Computed values

* GeBr2F10 [No. 14], valence-band holes: r2SCAN with spin–orbit coupling (remark: The holes are so heavy that they may hop rather than move in bands, which the calculation assumes) Seebeck coefficient at 300 K (doping 1e+18 per cm³) 784 μV/K, Seebeck coefficient at 300 K (doping 1e+19 per cm³) 585 μV/K, Seebeck coefficient at 300 K (doping 1e+20 per cm³) 388 μV/K, Seebeck coefficient at 300 K (doping 1e+21 per cm³) 195 μV/K